Calculated properties

According to PBEsol, TaNbTe8 in P422 has a volume per atom of 29 A^3/atom.

At the PBEsol level, the tin strontium titanium oxide SnSrTi₂O₆ in P4/mmm, no. 123 shows a volume per atom of 12 A^3/atom.

According to PET-OMat-S+D3(BJ) (machine-learned potential), BiSbSTe₂ in R3m, no. 160 has a volume per atom of 30 A^3/atom.

According to PET-OMat-S (machine-learned potential), BiPSe₄ in Cmcm, no. 63 has a volume per atom of 32 A^3/atom.

According to PBEsol, the niobium manganese carbide NbMnC in Pnc2, no. 30 has a volume per atom of 12 A^3/atom.

According to PBE, the indium gallium phosphide InGaP₂ in P3m1, no. 156 has a volume per atom of 24 A^3/atom.

At the GFN1-xTB (tight binding) level, Pb6SnSe7 in I4/mmm (+1% uniaxial strain along [001]) shows a volume per atom of 26 A^3/atom.

At the PBE+D3(BJ) level, GaSbCl in P-3m1 shows a volume per atom of 25 A^3/atom.